r2SCAN gives the neutral Ca vacancy in Ca$_3$SnTe$_4$ (space group Pm$\bar{3}$m) a change in net spin moment caused by a single vacancy of 0.00 μB. r2SCANh gives the neutral O vacancy in calcite-type indium borate (O-rich chemical potentials) a formation energy E$_f$ of 6.01 eV. HSEsol gives ordered Na$_{0.75}$Li$_{0.25}$F (space group Pm$\bar{3}$m) an E$_{form}$ of -2.84 eV atom⁻¹. r2SCAN gives Al$_3$AsO$_{19}$Y$_8$ (space group P2$_1$) a rigidity modulus of 70 GPa and a modulus of elasticity of 180 GPa. r2SCAN predicts that Cu$_2$Ir$_3$Pt$_{19}$Si$_{12}$ (space group P$\bar{4}$2m) has a B$_0$ of 227 GPa. r2SCAN+rVV10 predicts that the (311) surface of PtTlSb (space group F-43m) has a surface energy per unit area of 0.59 J m-2. r2SCAN gives Ba$_4$C$_2$Hf$_2$O$_7$ (space group P4/mmm) an E$_{form}$ of -2.78 eV atom⁻¹. r2SCAN gives GePt$_5$Zn$_2$ (space group Pbam) a formation energy with respect to competing phases of -15 meV atom⁻¹ and a DOS at the Fermi level of 0.16 per eV per atom. r2SCAN+rVV10 predicts that GeO$_6$Sb$_2$ (space group P312) has a rigidity modulus of 70 GPa and a modulus of elasticity of 183 GPa. HSE06 predicts that NNdO$_5$Ta$_2$ (space group Pnma) (remark: 4f moments left out) has a magnetic moment of 0.00 μB/atom. HSE06 with spin-orbit coupling where it matters, over all directions predicts that MgAl4O7 (space group C2/c) (carriers: electrons) has an electron effective mass of 0.42 m0. r2SCAN gives GaAl4N5 (space group Cmc21) an E$_{form}$ of -1.44 eV atom⁻¹.